compound & symmetry & case & functional & remark & top optical phonon [cm⁻¹] \\
\hline
Ga4BAs5 & R3m & +0.5% uniaxial strain along [11-20] & MACE-MPA-0 (machine-learned potential) & without LO-TO splitting & 427 \\
GeSbTe$_3$ & R3m, No. 160 & uniaxial strain ε = -0.8% along [1-100] & rVV10 & without LO-TO splitting & 172 \\